scission of surface-bound CHNC(CH3)NC into surface-bound CH3C(N)NC and CH on Ir(111) | rev-vdW-DF2 (remark: not checked against measurements) | energy of reaction with all species adsorbed separately 0.06 eV
bare Mo(110) slab, reaction Mo(MeCp)(CO)2(NO) → O* + C8H7MoNO2* (Mo(MeCp)(CO)2(NO) = dicarbonyl(methylcyclopentadienyl)(nitrosyl)molybdenum) at a full inhibitor layer of bis(dimethylamino)dimethylsilane (bound by SiMe2(NMe2)2 → SiC6H17N2* + ½ H2; 2.0 per nm²), lateral cell area: 1.54 nm² | rev-vdW-DF2//r2SCAN+rVV10 (remark: not checked against measurements; a spectator ligand has slipped on or left its metal; the inhibitors move aside, over an unknown barrier) | reaction energy to the adsorbed products, relative to the separated reactants -2.68 eV
splitting of Ti(NH3)Br4* into TiBr4* + NH3* on the mixed nitrogen/titanium-terminated TiN(100) surface | rev-vdW-DF2 (remark: this method puts whole depositions too far uphill) | energy of reaction with all species adsorbed separately 0.03 eV
Si3H8* → SiH3SiH2* + SiH3* reaction on silicon-terminated IrSi(011) (axes b < a < c) | rev-vdW-DF2 (remark: not checked against measurements; an adsorbate has partly split) | energy of reaction with all species adsorbed separately -3.02 eV